Calculated properties

Within r²SCAN+rVV10, Cu2CdSnTe2Se2 in Fmm2 (at 300 K) is found to have a κ_lat (a axis) of 4.4 W m-1 K-1, a κ_lat (b axis) of 4.1 W m-1 K-1 and a lattice thermal conductivity κl in the c direction of 3.3 W m-1 K-1.